Computed values

compound, space group, case, method, electron affinity [eV]
trigonal MgPb2S2Se, P3m1, "(11-20)-oriented surface, film 8.1 angstroms in thickness", DFT-HSE06, 2.9